Calculated properties

Compound  Space group  Theory  Net moment [μB per atom]
Ba$_{6}$AgO$_{2}$  C2/c  HSE06  0.00
KAsTeO$_{6}$  P312  HSE06  0.00